SnMoS2Te2 (space group #164) by hybrid DFT (HSE06) => calculated electronic band gap 0.00 eV
K2LiScBr6 (space group I4/m), +1.5% biaxial strain in the (001) plane, other dimensions held by r2SCAN0 => calculated electronic band gap 5.58 eV
Cu2Mn (space group #63) by DFT-PBEsol => cell volume per atom 12.1 Å^3/atom
akimotoite (magnesium metasilicate) (space group #148), (11-20) plane strained biaxially by +3% by PET-OMAD-S+D3(BJ) (machine-learned potential) => strain energy Es 18.90 meV/atom, average in-plane stress (tensile positive) 10.98 GPa
Cr3IrN (space group Pm-3m) by DFT (r2SCAN) (remark: doubtful; without LO-TO splitting) => top zone-centre optical mode 645 cm⁻¹
ZnLiNaO2 (space group #156) by vdW-DF => cell volume per atom 11.6 Å^3/atom
MoGd2O2 (space group #139) by DFT-PBEsol => electronic DOS in a window of about ±0.2 eV centered on the Fermi energy 0.723 states/eV per atom, spin polarization around the Fermi energy -77.59 %, largest on-site spin moment 6.804 Bohr magnetons
ordered MgHf0.5Zr0.5RhGa (space group #115), ordering with P-4m2 symmetry, 33% of pairs unlike by BEEF-vdW => electronic DOS in a window of about ±0.4 eV centered on the Fermi energy 0.446 states/eV per atom